DFT results

We ran r2SCAN+U on AlCrO3 (R3c) and found that its formation energy per atom is -2.9 eV/atom.
We ran r2SCAN on SrEu2Cl6 (P-3m1) and found that its formation energy per atom is -2.8 eV/atom.